Computed values

| crystal | space group | observed | functional | result |
|---|---|---|---|---|
| Ca2(PF6)2ClF | P-1 | - | r2SCAN | density 2.94 g/cm³; energy above competing phases 5 meV/atom; cohesive energy 4.48 eV/atom |
| Li2PbZnO4 | I-4 | - | r2SCAN | density 5.92 g/cm³; energy above competing phases 30 meV/atom; cohesive energy 3.92 eV/atom |
| HgInAsSe | P-4m2 | - | PBE | density 6.40 g/cm³; cohesive energy 2.22 eV/atom; states at Fermi level 0.12 per eV per atom |
| Sc₂CCl₂ | R3m, no. 160 | - | r2SCAN+rVV10 | density 3.15 g/cm³; energy above competing phases 230 meV/atom; cohesive energy 5.40 eV/atom |
| ThGe₂ | Cmcm, no. 63 | density = 8.64 g/cm³ (ZrSi2 type, pycnometry) | r2SCAN | density 8.86 g/cm³; energy above competing phases 23 meV/atom; cohesive energy 5.22 eV/atom; states at Fermi level 0.33 per eV per atom |
| Mn3Si2Te6 | P-31c | - | r2SCAN | density 5.31 g/cm³; cohesive energy 3.33 eV/atom |
| TaGa₄ | Im3̄m, no. 229 | - | r2SCAN | density 7.03 g/cm³; energy above competing phases 197 meV/atom; cohesive energy 3.83 eV/atom; states at Fermi level 0.69 per eV per atom |
| K3TmV2O8 | P-3m1 | - | r2SCAN | density 3.84 g/cm³; energy above competing phases -35 meV/atom |